Calculated properties

[rigid-ion Morse (force field)] NiO (F-43m): compression modulus = 143 GPa; vs observed: NiO (rocksalt, Fm-3m): bulk modulus 190 GPa
[HSE06@PBE] Sb2Se3, sheet: valence band maximum below the vacuum level = 5.35 eV